DFT results

1. am-InGaZnO4, O atom (of those within 4 Å) whose 1s level changes most at an O vacancy (charge +2): r2SCAN with half a core hole (remark: such values missed their lab check; a learned potential made the glass; some sites include a lasting rearrangement of the glass) O K-edge XAS centroid (528–548 eV, 1 eV broadening, calibrated to the measured ZnO peak), averaged over the 7 sites bonded to 1 In and 2 Ga 538.91 eV, centre of gravity of the oxygen K-edge absorption spectrum over 528–548 eV, with 1 eV broadening and calibration to the measured peak of ZnO, averaged across the 8 sites with 1 In, 1 Ga and 1 Zn as bonded neighbours 538.79 eV, centre of gravity of the oxygen K-edge absorption spectrum over 528–548 eV, with 1 eV broadening and calibration to the measured peak of ZnO, averaged across the 11 sites with 1 In, 1 Ga and 2 Zn as bonded neighbours 538.64 eV, mean shift of the O K-edge absorption onset relative to the same atom in the defect-free structure (71 sites) -0.10 eV, displacement of the oxygen K-edge absorption threshold energy from the same atom's defect-free value, minimum over 71 sites -1.15 eV